The band of the Hf-O stretch of O bonded to Hf and Mo (mixed with the Hf-O stretch of OH bonded to three Hf; the lower in wavenumber of 2 such; one mode per cell) at the reacting site after the step O-H* + O-MoO2Cl* → (O)2MoO2* + HCl (earlier: MoO2Cl2 binds at O-H and loses Cl as HCl) on hydroxylated m-HfO2(-111) (2.3 terminal OH and 2.3 μ-OH per nm²) (computational cell 1.3 nm² in area) was studied in r²SCAN+rVV10 (remark: other bonds also changed, which the equation doesn't show; the product may have lower forms; less sure, as it couples to atoms that were held), where its fraction of the band's vibrational character from the assigned motion equals 50 %. Cl on C's site next to P on C's site in 4H-SiC in P63mc (4H polytype, charge 0, Cs symmetry, local vibrational mode: the 2nd highest of 3, in a phonon gap) was studied in r2SCAN, where its polar angle θ of the displacement relative to c (defect P) equals 64 °.